Simulation summary

Calculations on (cyclopentadienyl)tris(dimethylamido)zirconium adsorbed on a full inhibitor layer of (dimethylamino)trimethylsilane (bound by SiMe3(NMe2) + H* → SiC3H9* + C2H7N; 2.5 per nm²) on OH-terminated amorphous HfO2 (6.7 OH nm⁻²) (A = 1.19 nm² per cell) with transition-state theory on HSE06-D3(BJ)//r2SCAN+rVV10 (remark: not checked against measurements; one patch of a glass that a learned potential made; with estimated vibrations) yield an Arrhenius activation energy of molecular desorption at 250 °C of 0.78 eV, a log10 of the molecular desorption rate constant in s⁻¹ at 150 °C of 9.7, a log10 of the molecular desorption rate constant in s⁻¹ at 250 °C of 11.5 and a log10 of the molecular desorption rate constant in s⁻¹ at 350 °C of 12.7.